First-principles data

Compound	Case	Theory	Remark	¹¹⁵In quadrupole coupling C_Q (eQV_zz/h) [MHz]
amorphous InGaZnO4 of low density (5.24 g/cm³)	In atom (bonded to 6 O at 2.06 to 2.34 Å), defect-free, quenched sample 3	r2SCAN with semicore states	such values missed their lab check, which had only other elements; a learned potential made the glass; the sign means little, as η is near 1	249